Computed values

HSE06 with r2SCAN's spin-orbit shift predicts that GaS on Sb2Te2Se has a theoretical band gap E<sub>g</sub> of Sb<sub>2</sub>Te<sub>2</sub>Se of 0.762 eV and a theoretical band gap E<sub>g</sub> of GaS of 3.30 eV. HSE06 with r2SCAN's spin-orbit shift gives monolayer WSeS stacked on monolayer MoSeS a theoretical band gap E<sub>g</sub> of MoSeS of 1.94 eV and a theoretical band gap E<sub>g</sub> of WSeS of 1.90 eV. HSE06 with r2SCAN's spin-orbit shift gives monolayer WSSe stacked on monolayer PtSTe a theoretical band gap E<sub>g</sub> of PtSTe of 1.23 eV and a theoretical band gap E<sub>g</sub> of WSSe of 1.90 eV. HSE06 with r2SCAN's spin-orbit shift predicts that monolayer BN stacked on monolayer PtSeS has a theoretical band gap E<sub>g</sub> of PtSeS of 2.11 eV and a theoretical band gap E<sub>g</sub> of BN of 5.65 eV. HSE06 with r2SCAN's spin-orbit shift predicts that SnS on HgI2 has a theoretical band gap E<sub>g</sub> of HgI<sub>2</sub> of 2.56 eV and a theoretical band gap E<sub>g</sub> of SnS of 2.13 eV. HSE06 with r2SCAN's spin-orbit shift gives Mo0.5W0.5S2 on MoSTe a theoretical band gap E<sub>g</sub> of MoSTe of 1.49 eV and a theoretical band gap E<sub>g</sub> of Mo<sub>0.5</sub>W<sub>0.5</sub>S<sub>2</sub> of 2.05 eV. HSE06 with r2SCAN's spin-orbit shift gives monolayer CF stacked on monolayer HfNCl a theoretical band gap E<sub>g</sub> of HfNCl of 3.37 eV and a theoretical band gap E<sub>g</sub> of CF of 4.91 eV. HSE06 with r2SCAN's spin-orbit shift gives monolayer MoSe<sub>2</sub> stacked on monolayer SnS<sub>2</sub> a theoretical band gap E<sub>g</sub> of SnS<sub>2</sub> of 2.46 eV and a theoretical band gap E<sub>g</sub> of MoSe<sub>2</sub> of 1.79 eV. HSE06 with r2SCAN's spin-orbit shift gives monolayer ZrS<sub>3</sub> stacked on monolayer SnS a theoretical band gap E<sub>g</sub> of SnS of 2.13 eV and a theoretical band gap E<sub>g</sub> of ZrS<sub>3</sub> of 2.01 eV. HSE06 with r2SCAN's spin-orbit shift gives MgBr2 on MoSeTe a theoretical band gap E<sub>g</sub> of MoSeTe of 1.59 eV and a theoretical band gap E<sub>g</sub> of MgBr<sub>2</sub> of 5.90 eV. HSE06 with r2SCAN's spin-orbit shift gives CH on SiH a theoretical band gap E<sub>g</sub> of SiH of 2.91 eV and a theoretical band gap E<sub>g</sub> of CH of 4.32 eV. HSE06 with r2SCAN's spin-orbit shift predicts that monolayer YOI stacked on monolayer HfSSe has a theoretical band gap E<sub>g</sub> of HfSSe of 1.41 eV and a theoretical band gap E<sub>g</sub> of YOI of 4.44 eV. HSE06 with r2SCAN's spin-orbit shift gives monolayer BiITe stacked on monolayer MoS<sub>2</sub> a theoretical band gap E<sub>g</sub> of MoS<sub>2</sub> of 2.07 eV and a theoretical band gap E<sub>g</sub> of BiITe of 1.17 eV. HSE06 with r2SCAN's spin-orbit shift predicts that monolayer WTe<sub>2</sub> stacked on monolayer W<sub>0.75</sub>Mo<sub>0.25</sub>Se<sub>2</sub> has a theoretical band gap E<sub>g</sub> of W0.75Mo0.25Se2 of 1.74 eV and a theoretical band gap E<sub>g</sub> of WTe<sub>2</sub> of 1.14 eV. HSE06 with r2SCAN's spin-orbit shift predicts that PtTeS on Mo0.75W0.25S2 has a theoretical band gap E<sub>g</sub> of Mo<sub>0.75</sub>W<sub>0.25</sub>S<sub>2</sub> of 2.06 eV and a theoretical band gap E<sub>g</sub> of PtTeS of 1.23 eV. HSE06 with r2SCAN's spin-orbit shift gives monolayer BiClTe stacked on monolayer BiOBr a theoretical band gap E<sub>g</sub> of BiOBr of 3.08 eV and a theoretical band gap E<sub>g</sub> of BiClTe of 1.54 eV.